First-principles data

## WMoAl2 (space group P4mm), (110) surface, 9.1 Å film
HSE03+SOC results
computed energy gap: 0.00 eV